Computed values

[HSE06 hybrid DFT] Al1 Hf1 Zr2 in P4/mmm: lowest ω_opt(Γ) (< 0 if imaginary) = 143.7 cm-1
[DFT (PBEsol)] Mg4InGaAs2N8 in Pm, on the lattice of Mg4InGaSb2N8: lowest ω_opt(Γ) (< 0 if imaginary) = 112.3 cm-1, ⟨ε∞⟩ = 5.715, polarization-averaged long-wavelength refractive index = 2.390